DFT results

a single oxygen vacancy with an added NH unit near the amorphous Al2O3/amorphous InGa3Zn2O8 heterointerface (z = 0.3 Å into amorphous InGa3Zn2O8, with z = 0 at interface 1) was studied in HISS (remark: one site in one model; shallow levels aren't counted; the passivant doesn't stay bonded at the defect), where its stable charge state at the a-InGa3Zn2O8 VBM equals 2 e and its q(EF = E_CBM), a-InGa3Zn2O8 equals 0.00 e. Within HSE06 ΔSCF on r2SCAN+rVV10 geometries, a C atom (in a molecule with no bond to the surface; bonded to 2 H, C and P) of intact adsorbed BuPO3H2 on amorphous SiO2 surface at a coverage of 4.1 Si-CH3 groups per nm² (adsorbed at an areal density of 0.69/nm²) (remark: not checked against measurements; one small patch, and a learned potential made the glass) is found to have a core-level C 1s binding-energy shift (relative to C bonded to 2 H, C and P in gaseous BuPO3H2) of -1.08 eV.